formula  space group  system  method  result
VH4  Cccm  -  SCAN+rVV10  calculated band gap 0.0 eV
TaWIr6  P-6m2  +1% biaxial strain in the (0001) plane  BEEF-vdW  mean density of states in a window of roughly ±0.2 eV centred on EF 0.498 states/eV per atom; E(ε) − E(0) 5.756 meV/atom; average of the two in-plane principal stresses (tension taken as positive) 6.298 GPa